Calculated properties

According to DD-RSH-CAM, a Fe dopant on an Y site in YAG (Al₅Y₃O₁₂) in Ia3̄d has a distance from the Fe atom to its nearest neighbour, O (charge +3) of 1.89 Å, a displacement of the Fe atom from the lattice site (charge +3) of 0.71 Å, a distance from the Fe atom to its nearest neighbour, O (charge +2) of 1.94 Å, a displacement of the Fe atom from the lattice site (charge +2) of 0.67 Å, a distance from the Fe atom to its nearest neighbour, O (charge +1) of 1.94 Å and a displacement of the Fe atom from the lattice site (charge +1) of 0.66 Å. According to r²SCAN, a Fe dopant on a Hf site in HfO₂ in Pca2₁ (remark: this charge state isn't settled) has a distance from the Fe atom to its nearest neighbour, O (charge +1) of 1.77 Å, a displacement of the Fe atom from the lattice site (charge +1) of 0.32 Å, a distance from the Fe atom to its nearest neighbour, O (charge -2) of 2.05 Å, a displacement of the Fe atom from the lattice site (charge -2) of 0.16 Å, a distance from the Fe atom to its nearest neighbour, O (charge -3) of 2.01 Å and a displacement of the Fe atom from the lattice site (charge -3) of 0.73 Å. At the HSE06 level, a Fe dopant on a Zr site in orthorhombic perovskite ZrPbO₃ in Pbam shows a distance from the Fe atom to its nearest neighbour, O (charge -2) of 2.03 Å, a displacement of the Fe atom from the lattice site (charge -2) of 0.07 Å, a distance from the Fe atom to its nearest neighbour, O (charge -4) of 2.00 Å and a displacement of the Fe atom from the lattice site (charge -4) of 0.53 Å.